Formula, Symmetry, Case, Method, Remark, Result
TiSi2, Cmcm, "I trapped at a vacancy of Ti, I with 10 Si and 3 Ti neighbors, one Si having left its site to become an antisite on the Ti sublattice, including vacancy formation, I and Ti chemical potentials from gaseous I2 and pure Ti", r2SCAN+rVV10 on rescaled r2SCAN geometries, not checked against measurements, heat of solution without zero-point correction 8.28 eV; energy of solution corrected for zero-point vibrations using r2SCAN frequencies 8.31 eV
amorphous As2Se3, -, "one He atom, at one cell's lowest site, centred 3.1 Å from the nearest atom of the undisturbed glass, closest contact He to As 3.20 Å", rev-vdW-DF2 on r2SCAN+rVV10 geometries, not checked against measurements; a learned potential made the glass, "insertion energy (from the gas phase, negative when bound) 0.02 eV"
TaB2, P6/mmm, "O trapped at a vacancy of Ta, O uptake from H2O with H2 evolution, at a site bordered by 2 B, counting the cost of creating the vacancy by moving one Ta to its elemental phase", r2SCAN+rVV10 on rescaled r2SCAN geometries, "not checked against measurements; the real crystal is probably full of vacancies, unlike this ideal one", heat of solution without zero-point correction 3.16 eV; energy of solution corrected for zero-point vibrations using r2SCAN frequencies 2.97 eV
SnO2 glass, -, "one N2 molecule, lowest-energy interstitial site of one cell, centre 2.63 Å from the nearest pristine host atom, shortest contact with the host N···O 2.61 Å", PBE0-D3(BJ) on r2SCAN+rVV10 geometries, "not checked against measurements; a learned potential made the glass; for the intact gas, which may also react with the glass", "insertion energy (from the gas phase, negative when bound) -0.03 eV"
TiAlN2, I4_1/amd, "boron in an interstitial position, energetically preferred site, B with 3 N and 1 Al neighbors, B2H6 as the B source, H2 released", r2SCAN+rVV10 on rescaled r2SCAN geometries, not checked against measurements, heat of solution without zero-point correction 5.90 eV; energy of solution corrected for zero-point vibrations using r2SCAN frequencies 5.61 eV
NbSi2, P6_222, "cobalt at the silicon position, rich limits from the elemental reference phases or the onset of spontaneous vacancy formation, neglecting secondary compound phases", RPBE on r2SCAN geometries, not checked against measurements, "solution energy of Co under Nb-rich conditions, relative to bulk Co 0.54 eV; solution energy of Co under Si-rich conditions, relative to bulk Co 1.33 eV"
Bi interstitial in a-La2O3, -, "defect charge +1, EF at mid-gap, mean over cells (lowest-energy site in each)", DFT-r2SCAN, not checked against measurements; a learned potential made the glass; the glass settled further in some cells, heat of solution relative to bulk Bi 0.13 eV; insertion energy relative to an isolated Bi atom -2.15 eV
Re interstitial in a-NbN, -, "initially placed in the largest voids and relaxed, averaged over sites", RPBE on r2SCAN geometries, not checked against measurements; a learned potential made the glass; the glass settled further at some sites, heat of solution relative to bulk Re 1.53 eV
Ta interstitial in a-Si3N4, -, "defect charge +3, EF at mid-gap, mean over cells (lowest-energy site in each)", r2SCAN+rVV10 on r2SCAN geometries, not checked against measurements; a learned potential made the glass; the guest binds to a flaw of the glass in some cells, heat of solution relative to bulk Ta 3.04 eV; insertion energy relative to an isolated Ta atom -5.26 eV
Nb4N3, I4/mmm, chromium in an interstitial position, DFT-r2SCAN, not checked against measurements, heat of solution of Cr from bulk chromium 5.37 eV
Ta2AlC, P6_3/mmc, lithium in an interstitial position, RPBE on r2SCAN geometries, not checked against measurements, heat of solution of Li from bulk lithium 1.59 eV
Pd2Si, P-62m, "bismuth at the palladium position, most stable of the symmetry-inequivalent sites, chemical-potential limits from the pure elements or the onset of spontaneous vacancies, other compounds neglected", PBEsol on r2SCAN geometries, not checked against measurements, "solution energy of Bi under Pd-rich conditions, relative to bulk Bi 2.49 eV; solution energy of Bi under Si-rich conditions, relative to bulk Bi 1.34 eV"
W2C, P-31m, "Os on W's site, rich limits set by the pure elements or spontaneous vacancies, ignoring other compounds", RPBE on r2SCAN geometries, not checked against measurements, "solution energy of Os under W-rich conditions, relative to bulk Os 1.07 eV; solution energy of Os under C-rich conditions, relative to bulk Os 1.02 eV"
Mo2C, Pbcn, "interstitial Cl, most stable site, Cl next to 6 Mo and 3 C, host C displaced off the lattice sites, Cl taken from HCl with release of H2", r2SCAN+rVV10 on rescaled r2SCAN geometries, "not checked against measurements; the lowest interstitial has a host atom off its site, which may take a high barrier to reach; in the undisturbed crystal it would dissolve less, bind to vacancies more strongly and perhaps move faster", heat of solution without zero-point correction 5.69 eV; energy of solution corrected for zero-point vibrations using r2SCAN frequencies 5.70 eV
RuAl, Pm-3m, "V on Al's site, rich limits set by the pure elements or spontaneous vacancies, ignoring other compounds", optB86b-vdW on r2SCAN geometries, not checked against measurements, "solution energy of V under Ru-rich conditions, relative to bulk V -1.26 eV; solution energy of V under Al-rich conditions, relative to bulk V 0.00 eV"
Ti3SiC2, P63/mmc, "Mg on Ti's site, the lowest of the inequivalent sites", DFT-r2SCAN, not checked against measurements, solution energy of Mg relative to bulk Mg and bulk Ti 2.74 eV
Ni2Si, Pnma, magnesium at the silicon position, PBEsol on r2SCAN geometries, not checked against measurements, solution energy of Mg relative to bulk Mg and bulk Si 1.35 eV
TiAl3, I4/mmm, "scandium at the aluminum position, most stable of the symmetry-inequivalent sites, chemical-potential limits from the pure elements or the onset of spontaneous vacancies, other compounds neglected", PBEsol on r2SCAN geometries, not checked against measurements, "solution energy of Sc under Ti-rich conditions, relative to bulk Sc -0.05 eV; solution energy of Sc under Al-rich conditions, relative to bulk Sc 0.49 eV"
VN, P-6m2, gold at the vanadium position, optB86b-vdW on r2SCAN geometries, not checked against measurements, solution energy of Au relative to bulk Au and bulk V 7.47 eV
Ti2AlC, P63/mmc, Zn on Ti's site, RPBE on r2SCAN geometries, not checked against measurements, solution energy of Zn relative to bulk Zn and bulk Ti 3.04 eV
RuTi, Pm-3m, "cadmium at the titanium position, rich limits from the elemental reference phases or the onset of spontaneous vacancy formation, neglecting secondary compound phases", RPBE on r2SCAN geometries, not checked against measurements; may not be converged with the cell's size, "solution energy of Cd under Ru-rich conditions, relative to bulk Cd 0.53 eV; solution energy of Cd under Ti-rich conditions, relative to bulk Cd 2.01 eV"
NbN, P-6m2, "Be on Nb's site, rich limits set by the pure elements or spontaneous vacancies, ignoring other compounds", PBEsol on r2SCAN geometries, not checked against measurements, "solution energy of Be under Nb-rich conditions, relative to bulk Be 3.42 eV; solution energy of Be under N-rich conditions, relative to bulk Be 0.76 eV"
HfB2, P6/mmm, Mg on Hf's site, DFT-r2SCAN, not checked against measurements; may not be converged with the cell's size, solution energy of Mg relative to bulk Mg and bulk Hf 2.56 eV
MoN, Pnma, "indium at the nitrogen position, rich limits from the elemental reference phases or the onset of spontaneous vacancy formation, neglecting secondary compound phases", DFT-r2SCAN, "not checked against measurements; the perfect host can distort, which makes this less sure", "solution energy of In under Mo-rich conditions, relative to bulk In 8.57 eV; solution energy of In under N-rich conditions, relative to bulk In 9.59 eV"